Within PET-MAD-S 1.6+D3(BJ) (machine-learned potential), Ca₂Mg₂PAsI₂ (P2/m, No. 10) (remark: doubtful: the cell and its end members may not have kept one structure) is found to have an E_mix (ref. Ca₄PAsI₂ and Mg₄PAsI₂, both P2/m) of -5.751 meV per atom.